{"formula": "TlAcTe2", "sg": "R-3m", "xc": "r2SCAN+rVV10", "closest Ac–Te contact distance [angstrom]": 3.33, "closest Tl–Te contact distance [angstrom]": 3.50}
{"formula": "rubidium thallium yttrium sulfide (RbTlY₂S₄)", "sg": "P6̄m2, hexagonal", "xc": "r2SCAN+rVV10", "closest Y–S contact distance [angstrom]": 2.75, "closest Tl–S contact distance [angstrom]": 3.22, "closest Rb–S contact distance [angstrom]": 3.29}
{"formula": "Ba₃La₃Ti₄NbO₁₈", "sg": "R3m, rhombohedral", "xc": "r2SCAN meta-GGA", "closest Ti–O contact distance [angstrom]": 1.83, "closest Nb–O contact distance [angstrom]": 1.87, "closest La–O contact distance [angstrom]": 2.43, "closest Ba–O contact distance [angstrom]": 2.72}
{"formula": "lithium calcium copper fluoride (Li₄CaCu₃F₁₂)", "sg": "Im3̄, cubic", "xc": "r2SCAN meta-GGA", "closest Cu–F contact distance [angstrom]": 1.90, "closest Li–F contact distance [angstrom]": 1.96, "closest Ca–F contact distance [angstrom]": 2.57}
{"formula": "V-W-Mo compound VW₂Mo₅", "sg": "I4/mmm, tetragonal", "xc": "r2SCAN meta-GGA", "shortest Mo–Mo distance [angstrom]": 2.72, "closest V–Mo contact distance [angstrom]": 2.72, "closest W–Mo contact distance [angstrom]": 2.72}
{"formula": "La-Mg-Ru compound LaMgRu", "sg": "C2/m, monoclinic", "xc": "r2SCAN meta-GGA", "shortest Ru–Ru distance [angstrom]": 2.52, "closest La–Ru contact distance [angstrom]": 2.53, "closest Mg–Ru contact distance [angstrom]": 2.83}
{"formula": "Hf₂BC", "sg": "Cmcm, orthorhombic", "xc": "r2SCAN meta-GGA", "shortest B–B distance [angstrom]": 1.90, "closest Hf–C contact distance [angstrom]": 2.23}
{"formula": "calcium platinum germanide (CaPt₃Ge)", "sg": "P4mm, tetragonal", "xc": "r2SCAN meta-GGA", "closest Pt–Ge contact distance [angstrom]": 2.33, "closest Ca–Pt contact distance [angstrom]": 2.97}